First-principles data

We ran DFT (LDA) on WSnTe4 in Cm and found that its electronic density of states near the Fermi level (within about 0.2 eV) is 0.573 states/eV per atom.
We ran hybrid DFT (HSE06) on In12C2P3N in P1 ((001) plane strained biaxially by -1.2%) and found that its calculated band gap E_g is 0.00 eV.
When CaMgO4 in P2_1/c (ordered P-1 structure with 67% unlike-atom pairs) is calculated with hybrid DFT (HSE06), the volume is 11.1 Å3/atom.
We ran r²SCAN+SOC on SrSc2FeO6 in R-3 and found that its net magnetic moment μ is 0.20 Bohr magnetons per atom.
We ran DFT (PBEsol) on HfTiRuNi in P4mm and found that its electronic density of states near the Fermi level (within about 0.2 eV) is 0.832 states/eV per atom and its ⟨v_F⟩ is 3.307 10⁵ m/s.
When Ag2InAlS2TeSe in P1 is calculated with DFT (PBEsol) (remark: doubtful: the result may have an error that comes from the set-up or the analysis), the average Ag-site bond length (first coordination sphere) is 2.571 Å.
When TiNbW2Al12 in Pmmm (+1.5% uniaxial strain along [100]) is calculated with hybrid DFT (HSE06), the calculated band gap E_g is 0.00 eV.
We ran DFT (r2SCAN) on Ga2AlAsP2 in C222_1 and found that its lattice parameter along the a axis is 5.530 Å, its lattice parameter b is 16.58 Å, its c is 5.529 Å, its density is 3.973 g/cm3 and its nearest-neighbor distance averaged over all atoms is 2.381 Å.
We ran DFT (PBEsol) on NaAcPb2S4 in Cmme and found that its directionally averaged hole effective mass (harmonic mean) is 0.502 m_0 and its energy relative to the ordered I4/mmm structure is 21.84 meV atom⁻¹.
When K2CdGeO4 in I-4 is calculated with hybrid DFT (HSE06), the calculated band gap E_g is 4.05 eV.
When Hg6STe5 in P3m1 is calculated with DFT (r2SCAN), the ΔE_f is -0.16 eV per atom.
When C6H4ClNO2 in P-1 (under 1.5 GPa pressure) is calculated with DFT (LDA), the directionally averaged hole effective mass (harmonic mean) is 1.969 m_0.